DFT results

PBEsol run on HfMoN₂ [P-6m2, #187], (11-20) surface plane, 4.4 Å thick layer finished: electronic DOS in a window of about ±0.2 eV centered on the Fermi energy = 0.673 states/eV per atom